electron-attachment-induced fragmentation of vapor-phase SnF(NH2)2 into Sn(NH2)2⁻ and neutral F by ωB97M-V//ωB97X-D3(BJ) (remark: not checked against measurements) => minimum energy thermochemically required for the reaction at 0 K 3.06 eV
e + IrF3(OH) → OH + IrF3+ + 2e (dissociative ionization, gas phase) by PBE0-D3(BJ)//ωB97X-D3(BJ) (remark: not checked against measurements; includes a large, rough spin-orbit shift; a ground state's spin is unsure) => minimum energy thermochemically required for the reaction at 0 K 14.01 eV
the gas-phase dissociative electron attachment e⁻ + HtBu-amd → (CH3)2CNHC(CH3)NC(CH3)3 + CH3⁻, parent molecule: N,N'-di-tert-butylacetamidine by PBE0-D3(BJ)//ωB97X-D3(BJ) (remark: not checked against measurements) => minimum energy thermochemically required for the reaction at 0 K 3.40 eV
electron-attachment-induced fragmentation of vapor-phase MnOBr2 into MnOBr⁻ and neutral Br by r2SCAN-D4//ωB97X-D3(BJ) (remark: not checked against measurements) => minimum energy thermochemically required for the reaction at 0 K 0.20 eV
O⁺ fragment ion production via e⁻ + NiO2 → NiO + O⁺ + 2e⁻ in the gas phase by PBE0-D3(BJ)//ωB97X-D3(BJ) (remark: not checked against measurements; a ground state's spin is unsure) => minimum energy thermochemically required for the reaction at 0 K 16.91 eV
gas-phase reaction e + CF → C⁺ + F + 2e by ωB97M-V//ωB97X-D3(BJ) (remark: not checked against measurements) => minimum energy thermochemically required for the reaction at 0 K 17.04 eV
gas-phase dissociative ionization e⁻ + Ta(NEt)I3 → TaI3⁺ + NEt + 2 e⁻ by r2SCAN-D4//ωB97X-D3(BJ) (remark: not checked against measurements) => minimum energy thermochemically required for the reaction at 0 K 13.08 eV
electron-attachment-induced fragmentation of vapor-phase IrI(CO) into Ir(CO)⁻ and neutral I by r2SCAN-D4//ωB97X-D3(BJ) (remark: not checked against measurements; a ground state's spin is unsure) => minimum energy thermochemically required for the reaction at 0 K 1.17 eV